PBEsol+DMFT predicts that hexagonal Ti3Co2Ir3 (P-62m) (under uniaxial strain of -3.6% in the [0001] direction) has a maximum long-time d-shell magnetic moment in the paramagnetic phase of 0.137 Bohr magnetons, a largest instantaneous d-electron local moment of 1.582 Bohr magnetons and a quasiparticle mass enhancement of 1.143. evGW@r2SCAN predicts that cubic aluminum nitride (F-43m) has a computed energy gap of 5.58 eV. Experiment gives it a band gap of 5.4 eV (zincblende, 0 K). hybrid DFT (HSE06) gives B1 lead(II) sulfide (under uniaxial strain of -0.5% in the [110] direction) a crystal density of 7.490 g/cm³, an average distance from each atom to its closest neighbor of 2.981 angstrom, a shortest center-to-vertex distance in the S coordination polyhedron of 2.981 angstrom, a longest S bond length in the first coordination shell of 2.985 angstrom and a mean lateral strain ε_lat of 0.152 %. When unstrained PbS (cubic, Fm-3m) is measured, the density is 7500 kg/m³, or 7.5 g/cm³ (299 K). LDA+U gives rhombohedral Mg3MnSe2Te2 (R3m) (remark: not the ground state) an electron effective mass m* of 0.16 m_0. TASK predicts that tetragonal CuCd2AlS4 (I-4) has a directionally averaged hole effective mass (harmonic mean) of 0.973 m_0. r2SCAN+D3(BJ)-ATM gives tetragonal CaCu2SiS4 (I-42m) a directionally averaged hole effective mass (harmonic mean) of 0.870 m_0. DFT (r2SCAN) predicts that monoclinic Ba4Pb2BiAsSb2 (Pm) has an average distance from the Pb site to the atoms in its nearest-neighbour shell of 3.398 angstrom. HISS gives L12 TiPd3 (Pm-3m) (-0.75% biaxial strain in the (111) plane) a computed energy gap of 0.00 eV. DFT (r2SCAN) gives monoclinic BaSrAsSbO6 (Cm) (remark: doubtful) a directionally averaged hole effective mass (harmonic mean) of 1.036 m_0. PET-MAD-S 1.6 (machine-learned potential) predicts that tetragonal TiGeO4 (I-4m2) (1/1 SL) has an average lattice thermal conductivity at 300 K of 19.01 W/mK, a lattice thermal conductivity perpendicular to the c axis at 300 K of 21.23 W/mK, a κ_L along the c axis at 300 K of 14.57 W/mK and an orientation-averaged phonon thermal conductivity at 300 K for isotopically pure material of 19.28 W/mK. DFT-PBEsol predicts that monoclinic Nb2TaVC2 (Cm) has a crystal density of 9.390 g/cm³, an average distance from each atom to its closest neighbor of 2.100 angstrom, an a-axis length of 10.88 angstrom, a cell parameter along the b axis of 3.074 angstrom, a unit-cell edge length c of 5.238 angstrom and an angle between the a and c axes of the conventional cell of 116.9 degrees. WC gives trigonal GaBP2 (P3m1) (under uniaxial strain of -1% in the [1-100] direction) a computed direct gap E_g,dir of 1.044 eV.